First-principles data

Ag3Cu7 (space group P4/mmm), (101) surface, 5.6 Å film by DFT (r2SCAN) -> mean NN distance 2.513 Å, z$_{max}$ − z$_{min}$ of the slab's atomic positions 5.175 Å, smallest interatomic separation 2.391 Å
Y5Bi4S (space group I4/m), (110) surface, 6.8 Å film by DFT (r2SCAN) -> mean NN distance 2.977 Å, z$_{max}$ − z$_{min}$ of the slab's atomic positions 5.763 Å, smallest interatomic separation 2.707 Å
La$_{3}$Ir$_{3}$Ga$_{2}$ (space group Cmcm), (110) face, 7.8 Å thick layer by DFT (r2SCAN) -> mean NN distance 2.615 Å, z$_{max}$ − z$_{min}$ of the slab's atomic positions 7.014 Å, smallest interatomic separation 2.532 Å
TaNb5W2 (space group I4/mmm), (100) surface, 4.6 Å film by DFT (r2SCAN) -> mean NN distance 2.645 Å, z$_{max}$ − z$_{min}$ of the slab's atomic positions 2.206 Å, smallest interatomic separation 2.595 Å
Pb2CGe (space group R3m), (11-20) surface, 4.0 Å film by DFT (r2SCAN) -> mean NN distance 2.338 Å, z$_{max}$ − z$_{min}$ of the slab's atomic positions 3.283 Å, smallest interatomic separation 2.197 Å
Ir$_{2}$Co (space group C2/m), (100) face, 9.3 Å thick layer by DFT (r2SCAN) -> mean NN distance 2.530 Å, z$_{max}$ − z$_{min}$ of the slab's atomic positions 8.041 Å, smallest interatomic separation 2.504 Å
Ag$_{2}$CdSiSeTe$_{3}$ (space group Cm), (010) face, 4.4 Å thick layer by hybrid DFT (HSE06) -> mean NN distance 2.531 Å, z$_{max}$ − z$_{min}$ of the slab's atomic positions 4.089 Å, smallest interatomic separation 2.306 Å
strontium tungsten oxide (SrWO$_{4}$), thin film exposing the (010) face, ~12 Å thick, indexed on the ordered crystal's axes, outermost O replaced by Se by DFT (PBEsol) -> mean NN distance 1.993 Å, height difference Δz between the highest and lowest atoms 12.34 Å, minimum distance d$_{min}$ from a substitution site to any atom in the rest of the slab 2.307 Å
CaZnP (space group C2/m), (001) face, 12.5 Å thick layer by hybrid DFT (HSE06) -> mean NN distance 2.620 Å, z$_{max}$ − z$_{min}$ of the slab's atomic positions 9.974 Å, smallest interatomic separation 2.482 Å
NiCu$_{3}$ (space group R-3m), (11-20) face, 5.0 Å thick layer by DFT (PBEsol) -> mean NN distance 2.408 Å, z$_{max}$ − z$_{min}$ of the slab's atomic positions 3.628 Å, smallest interatomic separation 2.353 Å
Y3CuO (space group Cmcm), (100) surface, 5.3 Å film by DFT (r2SCAN) -> mean NN distance 2.461 Å, z$_{max}$ − z$_{min}$ of the slab's atomic positions 3.694 Å, smallest interatomic separation 2.266 Å
CsRbO2Cl (space group Cm), (010) surface, 4.9 Å film by DFT (r2SCAN) -> mean NN distance 2.313 Å, z$_{max}$ − z$_{min}$ of the slab's atomic positions 2.737 Å, smallest interatomic separation 1.334 Å